Simulation summary

Compound  Symmetry  System  Method  Remark  Result
ZrO2  Pca21  Si on O's site, on the 4a site with 3 Zr + 1 O neighbours at a mean 2.23 Å  r2SCAN  -  nearest-neighbour Si–O distance, charge state +4 1.69 Å; Si dopant offset from the lattice site at q = +4 1.74 Å; nearest-neighbour Si–O distance, charge state +2 1.73 Å; Si dopant offset from the lattice site at q = +2 1.14 Å; nearest-neighbour Si–O distance, charge state +1 1.83 Å; Si dopant offset from the lattice site at q = +1 1.04 Å
ferroelectric lithium niobate  -  Si at the Li position  r2SCAN  -  nearest-neighbour Si–O distance, charge state +3 1.79 Å; Si dopant offset from the lattice site at q = +3 0.21 Å; nearest-neighbour Si–O distance, charge state +2 1.77 Å; Si dopant offset from the lattice site at q = +2 0.22 Å
α-tellurium dioxide  P4_12_12  Si at the Te position  DD-RSH-CAM  -  nearest-neighbour Si–O distance, charge state 0 1.60 Å; Si dopant offset from the lattice site at q = 0 0.55 Å; nearest-neighbour Si–O distance, charge state -2 1.53 Å; Si dopant offset from the lattice site at q = -2 0.53 Å
HZO  P2_1  Si at the Hf position, ordered alloy  HSE06  this charge state isn't settled  nearest-neighbour Si–O distance, charge state -1 1.67 Å; Si dopant offset from the lattice site at q = -1 0.61 Å; nearest-neighbour Si–O distance, charge state -2 1.76 Å; Si dopant offset from the lattice site at q = -2 0.49 Å
Dy2O3  Ia-3  Si on O's site  r2SCAN  this charge state isn't settled  nearest-neighbour Si–O distance, charge state +6 1.63 Å; Si dopant offset from the lattice site at q = +6 2.36 Å; nearest-neighbour Si–O distance, charge state +5 1.63 Å; Si dopant offset from the lattice site at q = +5 2.41 Å; nearest-neighbour Si–O distance, charge state +4 1.68 Å; Si dopant offset from the lattice site at q = +4 2.35 Å
o-hafnium oxide  Pca2_1  Si at the O position, Wyckoff 4a site, coordinated by 3 Hf and 1 O, mean neighbour distance 2.21 Å  r2SCAN  -  nearest-neighbour Si–O distance, charge state +6 1.78 Å; Si dopant offset from the lattice site at q = +6 1.75 Å; nearest-neighbour Si–O distance, charge state +2 1.74 Å; Si dopant offset from the lattice site at q = +2 1.09 Å; nearest-neighbour Si–O distance, charge state +1 1.85 Å; Si dopant offset from the lattice site at q = +1 0.99 Å
rutile titanium dioxide  P4_2/mnm  Si at the Ti position  r2SCAN  -  nearest-neighbour Si–O distance, charge state +2 1.70 Å; Si dopant offset from the lattice site at q = +2 0.25 Å; nearest-neighbour Si–O distance, charge state +1 1.79 Å; Si dopant offset from the lattice site at q = +1 0.06 Å; nearest-neighbour Si–O distance, charge state 0 1.79 Å; Si dopant offset from the lattice site at q = 0 0.00 Å
quartz-type germanium dioxide  -  Si at the O position  r2SCAN  this charge state isn't settled  nearest-neighbour Si–O distance, charge state +1 1.60 Å; Si dopant offset from the lattice site at q = +1 2.44 Å; nearest-neighbour Si–O distance, charge state 0 1.62 Å; Si dopant offset from the lattice site at q = 0 2.34 Å